DFT results

formula  system  method  remark  log10 of the forward rate constant in s⁻¹ (200 °C)  log10 of the forward rate constant in s⁻¹ (300 °C)  log10 of the forward rate constant in s⁻¹ (400 °C)  log10 of the backward rate constant in s⁻¹ (300 °C, per site at unit coverages)
H₂O* → OH* + H* on Ru(101̄5) precovered with 1.2 dmpd nm⁻²  1.69 nm² cell, dmpd: 2,4-dimethylpentadienyl  harmonic transition-state theory on r²SCAN+rVV10//rev-vdW-DF2  the same calculation in rev-vdW-DF2 missed its lab check on clean surfaces' barriers  7.9  8.7  9.3  1.1